Simulation summary

Ba3SiO3 (Cmcm) by DFT (r2SCAN) -> ΔH$_f$ -2.52 eV per atom
CsCdSb (I4$_1$md) by r²SCAN+rVV10 -> ΔH$_f$ -0.40 eV per atom
KLaTc2O6 (Fm-3m) by DFT (r2SCAN) -> ΔH$_f$ -2.28 eV per atom
Na$_3$As (sodium arsenide) (P6$_3$/mmc) by r²SCAN+rVV10 -> ΔH$_f$ -0.54 eV per atom [observed: formation enthalpy = -205.02 kJ/mol (single crystal, 298.15 K)]
Cs4Pu3O12 (Immm) by DFT (r2SCAN) -> ΔH$_f$ -2.38 eV per atom
Sn2(PO4)Cl (Ama2) by DFT (r2SCAN) -> ΔH$_f$ -1.84 eV per atom
Cu$_2$Te (copper(I) telluride) (P2$_1$/c) by DFT (r2SCAN) -> ΔH$_f$ -0.06 eV per atom [observed: Cu2Te (phase not stated): formation enthalpy = -10 kcal/mol, or -0.145 eV/atom (298 K)]
Rb$_2$RuBr$_6$ (I4/mmm) by DFT (r2SCAN) -> ΔH$_f$ -1.17 eV per atom